DFT results

Task: estimate the DFT-r2SCAN result for an In atom (bonded to 6 O; 3.97 Å from the defect) at interstitial H (charge -1; as a hydroxyl; nearest metals In at 2.4 Å, In at 2.5 Å, In at 2.6 Å, In at 2.9 Å and In at 3.1 Å) in amorphous mixed oxide of indium, gallium and zinc in the atomic proportions 10:1:1 (remark: not checked against measurements; a learned potential made the glass; it may ionize in a larger cell; metals trap two of the electrons, and in HSE06 such forms are almost never as stable as charge +1; without the cell's charged background, about 0.2 eV higher per unit of positive charge; with the core hole its sign may differ).
Answer: initial-state In 1s binding-energy shift (relative to its element's mean in the defect-free film) -0.23 eV and initial-state In 1s binding-energy shift (relative to the same atom without the defect) -0.06 eV

Task: estimate the DFT-r2SCAN result for an In atom (bonded to 6 O; 3.48 Å from the defect) at an O vacancy (charge +2; the missing O was bonded to 1 In, 1 Ga and 1 Zn; nearest metals Ga at 2.1 Å, In at 2.5 Å, Zn at 2.5 Å, In at 3.3 Å and Ga at 3.4 Å) in a-InGaZnO₄ (low density, 4.75 g/cc) (remark: not checked against measurements; a learned potential made the glass; without the cell's charged background, about 0.2 eV higher per unit of positive charge; with the core hole its sign may differ).
Answer: initial-state In 1s binding-energy shift (relative to its element's mean in the defect-free film) -0.10 eV and initial-state In 1s binding-energy shift (relative to the same atom without the defect) 0.11 eV

Q: What does DFT-r2SCAN give for an In atom (neighbours O at 2.05, 2.14, 2.15, 2.16, 2.29 and 2.48 Å; nearest metal Zn at 2.98 Å) in amorphous mixed oxide of indium, gallium and zinc in the atomic proportions 1:1:2 (defect-free quenched configuration #5) (remark: not checked against measurements; a learned potential made the glass)?
A: The initial-state In 1s binding-energy shift (relative to its element's mean in the defect-free film) is -0.12 eV.

Q: What does DFT-r2SCAN give for an In atom (bonded to 6 O and 1 H; to 5 O without the defect; 2.06 Å from the defect) at interstitial H (charge -1; as H on metal; nearest metals In at 1.9 Å, In at 2.1 Å, Ga at 2.2 Å, Zn at 3.0 Å and Zn at 3.1 Å) in amorphous mixed oxide of indium, gallium and zinc in the atomic proportions 5:1:3 (remark: not checked against measurements; a learned potential made the glass; usually not the lowest form at this charge; without the cell's charged background, about 0.2 eV higher per unit of positive charge; with the core hole its sign may differ)?
A: The initial-state In 1s binding-energy shift (relative to its element's mean in the defect-free film) is 0.32 eV and the initial-state In 1s binding-energy shift (relative to the same atom without the defect) is -0.02 eV.

Q: What does DFT-r2SCAN give for an In atom (bonded to 6 O; 2.74 Å from the defect) at interstitial H (charge +1; as a hydroxyl; nearest metals Zn at 2.4 Å, Ga at 2.4 Å, In at 2.7 Å, Zn at 3.1 Å and In at 3.1 Å) in amorphous mixed oxide of indium, gallium and zinc in the atomic proportions 1:3:2 (remark: not checked against measurements; a learned potential made the glass; without the cell's charged background, about 0.2 eV higher per unit of positive charge; with the core hole its sign may differ)?
A: The initial-state In 1s binding-energy shift (relative to its element's mean in the defect-free film) is 0.27 eV and the initial-state In 1s binding-energy shift (relative to the same atom without the defect) is 0.09 eV.

Q: What does DFT-r2SCAN give for an In atom (with a share of the trapped electrons; neighbours O at 2.12, 2.14, 2.19, 2.36 and 2.64 Å; nearest metal In at 2.84 Å; 1.74 Å from the defect) at an O vacancy (charge 0; the missing O was bonded to 2 In and 1 Ga; nearest metals In at 1.7 Å, In at 1.7 Å, Ga at 2.6 Å, Ga at 3.1 Å and Ga at 3.3 Å) in In-Ga-O in the amorphous phase (In:Ga at. ratio 2:1) (remark: not checked against measurements; a learned potential made the glass; it may ionize in a larger cell; with the core hole its sign may differ)?
A: The initial-state In 1s binding-energy shift (relative to its element's mean in the defect-free film) is -0.09 eV and the initial-state In 1s binding-energy shift (relative to the same atom without the defect) is 0.54 eV.

Task: estimate the DFT-r2SCAN result for an In atom (bonded to 4 O; to 5 O without the defect; 2.47 Å from the defect) at an O vacancy (charge +2; the missing O was bonded to 2 In and 2 Zn; nearest metals In at 2.2 Å, Zn at 2.3 Å, Zn at 2.4 Å, In at 2.5 Å and In at 3.4 Å) in amorphous mixed oxide of indium, gallium and zinc in the atomic proportions 4:2:3 (remark: not checked against measurements; a learned potential made the glass; without the cell's charged background, about 0.2 eV higher per unit of positive charge; with the core hole its sign may differ).
Answer: initial-state In 1s binding-energy shift (relative to its element's mean in the defect-free film) 0.32 eV and initial-state In 1s binding-energy shift (relative to the same atom without the defect) 0.47 eV

Q: What does DFT-r2SCAN give for an In atom (bonded to 5 O; 3.95 Å from the defect) at an O vacancy holding one H (charge +1; as H on metal; the missing O was bonded to 4 In; nearest metals In at 2.0 Å, In at 2.5 Å, In at 2.6 Å, In at 3.0 Å and In at 3.7 Å) in a-In₂O₃ (remark: not checked against measurements; a learned potential made the glass; without the cell's charged background, about 0.2 eV higher per unit of positive charge; with the core hole its sign may differ)?
A: The initial-state In 1s binding-energy shift (relative to its element's mean in the defect-free film) is 0.13 eV and the initial-state In 1s binding-energy shift (relative to the same atom without the defect) is 0.12 eV.

Task: estimate the DFT-r2SCAN result for an In atom (bonded to 5 O; 2.87 Å from the defect) at an O vacancy holding two H (charge 0; as two H on metals; the missing O was bonded to 1 In, 1 Ga and 1 Zn; nearest metals Zn at 1.5 Å, Ga at 2.0 Å, In at 2.2 Å, Ga at 2.8 Å and Zn at 3.7 Å) in amorphous mixed oxide of indium, gallium and zinc in the atomic proportions 2:1:1 (remark: not checked against measurements; a learned potential made the glass; with the core hole its sign may differ).
Answer: initial-state In 1s binding-energy shift (relative to its element's mean in the defect-free film) -0.04 eV and initial-state In 1s binding-energy shift (relative to the same atom without the defect) -0.21 eV

Task: estimate the DFT-r2SCAN result for an In atom (bonded to 5 O; to 6 O without the defect; 3.09 Å from the defect) at interstitial H (charge +1; as a hydroxyl; nearest metals Ga at 2.4 Å, Zn at 2.7 Å, Zn at 2.8 Å, Zn at 2.9 Å and Ga at 3.0 Å) in amorphous mixed oxide of indium, gallium and zinc in the atomic proportions 3:1:1 (remark: not checked against measurements; a learned potential made the glass; without the cell's charged background, about 0.2 eV higher per unit of positive charge; with the core hole its sign may differ).
Answer: initial-state In 1s binding-energy shift (relative to its element's mean in the defect-free film) 0.15 eV and initial-state In 1s binding-energy shift (relative to the same atom without the defect) 0.22 eV

Task: estimate the DFT-r2SCAN result for an In atom (bonded to 5 O; 3.55 Å from the defect) at an O vacancy holding two H (charge +2; as one H on metal and a hydroxyl; the missing O was bonded to 1 In, 2 Ga and 1 Zn; nearest metals Ga at 1.7 Å, Ga at 2.2 Å, In at 2.4 Å, Zn at 2.5 Å and Zn at 3.6 Å) in amorphous mixed oxide of indium, gallium and zinc in the atomic proportions 1:2:1 (remark: not checked against measurements; a learned potential made the glass; without the cell's charged background, about 0.2 eV higher per unit of positive charge; with the core hole its sign may differ).
Answer: initial-state In 1s binding-energy shift (relative to its element's mean in the defect-free film) -0.06 eV and initial-state In 1s binding-energy shift (relative to the same atom without the defect) -0.10 eV

Task: estimate the DFT-r2SCAN result for an In atom (bonded to 4 O; 3.24 Å from the defect) at interstitial H (charge +1; as a hydroxyl; nearest metals Zn at 2.6 Å, In at 2.7 Å, In at 2.7 Å, In at 2.9 Å and Zn at 2.9 Å) in amorphous In-Ga-Zn oxide (In:Ga:Zn = 5:1:6) (remark: not checked against measurements; a learned potential made the glass; without the cell's charged background, about 0.2 eV higher per unit of positive charge; with the core hole its sign may differ).
Answer: initial-state In 1s binding-energy shift (relative to its element's mean in the defect-free film) 0.15 eV and initial-state In 1s binding-energy shift (relative to the same atom without the defect) 0.12 eV

Q: What does DFT-r2SCAN give for an In atom (bonded to 6 O; 2.52 Å from the defect) at an O vacancy (charge +2; the missing O was bonded to 4 In; nearest metals In at 2.0 Å, In at 2.2 Å, In at 2.5 Å, Ga at 3.2 Å and In at 3.5 Å) in In-Ga-O in the amorphous phase (In:Ga at. ratio 1:2) (remark: not checked against measurements; a learned potential made the glass; includes a lasting rearrangement of the glass; without the cell's charged background, about 0.2 eV higher per unit of positive charge; with the core hole its sign may differ)?
A: The initial-state In 1s binding-energy shift (relative to its element's mean in the defect-free film) is 0.83 eV and the initial-state In 1s binding-energy shift (relative to the same atom without the defect) is 0.47 eV.

Task: estimate the DFT-r2SCAN result for an In atom (neighbours O at 2.03, 2.09, 2.13, 2.19 and 2.30 Å; nearest metal Ga at 2.83 Å; 2.17 Å from the defect) at an O vacancy (charge +2; the missing O was bonded to 1 In and 2 Ga; nearest metals In at 2.2 Å, Ga at 2.7 Å, Ga at 2.8 Å, In at 3.3 Å and Ga at 3.5 Å) in amorphous mixed oxide of indium, gallium and zinc in the atomic proportions 1:4:1 (remark: not checked against measurements; a learned potential made the glass; without the cell's charged background, about 0.2 eV higher per unit of positive charge; with the core hole its sign may differ).
Answer: initial-state In 1s binding-energy shift (relative to its element's mean in the defect-free film) 0.49 eV and initial-state In 1s binding-energy shift (relative to the same atom without the defect) 0.80 eV

Task: estimate the DFT-r2SCAN result for an In atom (bonded to 5 O; 3.96 Å from the defect) at an O vacancy holding one H (charge +1; as H on metal; the missing O was bonded to 2 In, 1 Ga and 1 Zn; nearest metals In at 2.0 Å, In at 2.2 Å, Ga at 2.3 Å, Zn at 2.9 Å and Ga at 3.3 Å) in amorphous In-Ga-Zn oxide (In:Ga:Zn = 3:1:2) (remark: not checked against measurements; a learned potential made the glass; without the cell's charged background, about 0.2 eV higher per unit of positive charge; with the core hole its sign may differ).
Answer: initial-state In 1s binding-energy shift (relative to its element's mean in the defect-free film) -0.13 eV and initial-state In 1s binding-energy shift (relative to the same atom without the defect) -0.08 eV

Q: What does DFT-r2SCAN give for an In atom (bonded to 5 O; to 6 O without the defect; 2.69 Å from the defect) at interstitial H (charge -1; as a hydroxyl; nearest metals Zn at 2.4 Å, Zn at 2.5 Å, In at 2.7 Å, In at 2.7 Å and In at 3.5 Å) in In-Zn-O in the amorphous phase (In:Zn at. ratio 5:1) (remark: not checked against measurements; a learned potential made the glass; it may ionize in a larger cell; metals trap two of the electrons, and in HSE06 such forms are almost never as stable as charge +1; includes a lasting rearrangement of the glass; without the cell's charged background, about 0.2 eV higher per unit of positive charge; with the core hole its sign may differ)?
A: The initial-state In 1s binding-energy shift (relative to its element's mean in the defect-free film) is 0.02 eV and the initial-state In 1s binding-energy shift (relative to the same atom without the defect) is 0.10 eV.